| Compound | Space group | Functional | Result |
|---|---|---|---|
| Zr2V3Fe | R-3m | DFT (r2SCAN) | reflectance (450 nm) 57 %; reflectance (550 nm) 61 %; reflectance (633 nm) 64 %; reflectance (650 nm) 64 % |
| CaAuSb | P63/mmc | hybrid DFT (HSE06) | calculated band gap 0.0 eV |
| Na2SnH2F8 | C2/m, monoclinic | r²SCAN shifted to the HSE06 gap | onset of direct absorption at 1 per μm 8.11 eV; calculated onset above band gap 0.31 eV; onset of direct absorption at 10 per μm 8.59 eV; direct absorption at 589 nm 0.00 per μm; efficiency of an ideal solar cell 0.5 μm thick by direct absorption 0.0 % |
| GaCrF3 | P-1, triclinic | r²SCAN+U+rVV10 | volume 15 Å³/atom |